crystal; symmetry; case; functional; remark; work function [eV]
Co₄CuSe₈(001) surface; F4̄3m, no. 216; 9.8-Å-thick slab; DFT-HSE06; -; 5.90
Ti₃Se₄(010) surface; C2/m, no. 12; 3.5-Å-thick slab; DFT-r2SCAN; -; 4.63
BaSi(010) surface; Pnma, no. 62; 6.1-Å-thick slab; MVS; -; 2.56
Na₃CrO₄(100) surface; I4̄2m, no. 121; 10.0-Å-thick slab; r²SCAN+rVV10; -; 3.26
PdAgZn2; P4/mmm; (110) surface, 4.0 Å film; DFT-HSE06; -; 4.42
Sr2RhGa6; -; (10-10) film, about 10 Å thick (on the ordered crystal's own axes), with In for the outermost Ga; DFT-r2SCAN; -; 2.92
Ti₄Nb₃(101) surface; I4/mmm, no. 139; 9.7-Å-thick slab; DFT-PBEsol; -; 3.67
La₃IrPt₂(100) surface; C2/m, no. 12; 13.7-Å-thick slab; DFT-r2SCAN; -; 3.11
LaY₅Bi₆(010) surface; C2/m, no. 12; 13.4-Å-thick slab; DFT-HSE06; -; 3.89
ZrNiGe half-Heusler(110) surface; -; 10.3-Å-thick slab; DFT-r2SCAN; -; 3.93
HfNbSnS₆; P312, no. 149; two-dimensional (2D) nanosheet, 1L nanosheet; HSEsol; doubtful: the k-mesh, or the interpolation on it, may be too coarse; 5.83
YHfNi₂Al₄(010) surface; Amm2, no. 38; 10.1-Å-thick slab; r²SCAN+rVV10; -; 4.27
Cu2Al; Cmcm; (001) surface, 10.6 Å film; mBEEF; -; 4.84
Mn₂AuC(112̄0) surface; R3̄m, no. 166; 8.6-Å-thick slab; DFT-PBEsol; -; 4.39
Ru₂AuAl₃; -; film, in (110) orientation,, ~11 Å thick, indexed on the ordered crystal's axes, outermost Al replaced by In; DFT-PBEsol; -; 4.36
Pd₂Ag₅(001) surface; C2/c, no. 15; 3.7-Å-thick slab; DFT-PBEsol; -; 4.38
CuI; -; neutral I vacancy in a sheet, 36-atom cell; DFT-PBEsol; doubtful; 4.86
BaAgBi(112̄0) surface; P6̄m2, no. 187; 9.7-Å-thick slab; vdW-DF2; -; 3.63
HfSnPtS6; -; Al substituting for Pt in a sheet, 1 in 4; DFT-r2SCAN; -; 6.95
ordered ZrSe₀.₇₅Te₁.₂₅; Pm, no. 6; two-dimensional (2D) nanosheet, number of layers: 2; rVV10; -; 5.01
Au₂Ag₈In(001) surface; C2/m, no. 12; 6.2-Å-thick slab; HISS; -; 4.31
Ca₃RhGa₃Ge₂(101̄0) surface; P6̄2m, no. 189; 17.8-Å-thick slab; r²SCAN+rVV10; -; 3.03
Ni2CuSb; Fm-3m; (110) surface, 4.2 Å film; DFT-HSE06; -; 4.51
Nb₂Cu₃Al(101̄0) surface; P6₃/mmc, no. 194; 12.8-Å-thick slab; DFT-PBEsol; -; 4.08